First-principles data

According to LAK on r²SCAN geometries, an O atom (bonded to 1 In, 1 Ga and 1 Zn; 3.10 Å from the defect) at an O vacancy (charge 0; the missing O was bonded to 1 In, 1 Ga and 2 Zn; nearest metals Ga at 1.5 Å, Zn at 1.5 Å, In at 2.2 Å, Zn at 2.5 Å and Zn at 3.6 Å) in a-InGaZnO4 cooled at a rate of 3 × 10¹² K/s (remark: such values missed their lab check; a learned potential made the glass) has a ¹⁷O NMR quadrupolar coupling parameter C_Q of 4.15 MHz.